First-principles data

Compound, Space group, Case, Method, Remark, Result
Pt2Si, "I4/mmm, no. 139", "As substitutional on Si, 1 in 8", PET-OMAD-S (machine-learned potential), doubtful, substitutional energy 2.1 eV
Sc2InAlN4, "C2/m, no. 12", -, PET-MAD-S 1.6 (machine-learned potential), -, lowest optical-branch frequency at the BZ center (negative for an imaginary mode) 167.8 cm⁻¹
BaSrHf2O6, P4/mmm, -, r²SCAN, -, computed E_g 4.3 eV
(11-20)-oriented HfZrCN surface, "R3m, no. 160", 6.5 Å film, SevenNet-0 (machine-learned potential), -, surface formation energy 2.5 J/m²
HgMgZnSe3, P1, -, HSE06@PBE, -, computed E_g 1.7 eV
ordered BaSe1.5S0.5, "Pc, no. 7", -, LDA, -, ρ_calc 5.034 g/cm³; mean distance to the closest neighbouring atom 2.621 Å; cell parameter a 9.078 Å; cell parameter along the b axis 4.760 Å; cell parameter along the c axis 9.618 Å; β angle of the conventional unit cell 120.4 degrees
ordered W0.5Mo0.5O3, "Pm, no. 6", -, LDA, doubtful, m_e* 0.81 m₀
(100)-oriented PbSn4Se5 surface, "I4/mmm, no. 139", 4.2 Å film, r²SCAN, -, surface formation energy 0.1 J/m²
(001)-oriented fcc NiH surface, -, 11.2 Å film, BLYP, doubtful, N(E) within ~0.2 eV of E_F 0.516 states/eV per atom
Rb2CaSnCl6, R3, "neutral Rb vacancy (site 1 of 2), 30-atom cell", B3LYP, -, computed largest E_g near the Fermi energy 3.307 eV; computed electronic gap between occupied and empty levels 1.327 eV; net spin magnetization integrated over the cell 1 μB; maximum atom-resolved spin moment 0.324 μB
SnBiSbS4, -, "neutral S vacancy (next to 3 Bi) in a sheet, 28-atom cell", PBE0@PBE, doubtful, electron affinity (EA) 4.7 eV
ordered WS1.5Te0.5, "Pmn21, no. 31", -, PBE+D3(BJ), -, cell parameter a 3.238 Å; cell parameter along the b axis 5.571 Å; cell parameter along the c axis 12.76 Å; ρ_calc 8.536 g/cm³; mean distance to the closest neighbouring atom 2.458 Å; average spacing between adjacent layers 6.378 Å
(100)-oriented SrSnP surface, "P4/nmm, no. 129", 10.8 Å film, GGA-PBEsol, -, mean distance to the closest neighbouring atom 2.631 Å; slab thickness between the outermost nuclei 8.596 Å; separation of the closest pair of atoms 2.411 Å
Ni3S2, -, "slab cut parallel to the (10-11) plane, about 12 Å thick, with Ga for the outermost Ni", GGA-PBE, -, N(E) within ~0.2 eV of E_F 0.466 states/eV per atom
CoNi3Si8, "C2/m, no. 12", "neutral Si monovacancy (site 2 of 4), 36-atom cell", r²SCAN, -, N(E) within ~0.4 eV of E_F 0.210 states/eV per atom
(110)-oriented TaTiAl8 surface, "P2/m, no. 10", 10.2 Å film, GGA-PBE, -, N(E) within ~0.2 eV of E_F 0.671 states/eV per atom